NiBi2HfO6 [R3]
functional: MACE-MPA-0 (machine-learned potential)
arithmetic mean of the Voigt and Reuss shear moduli: 48.98 GPa
polycrystalline Young's modulus (Hill): 127.9 GPa
c11: 204.0 GPa
c12: 113.7 GPa
c13: 58.27 GPa
c33: 149.3 GPa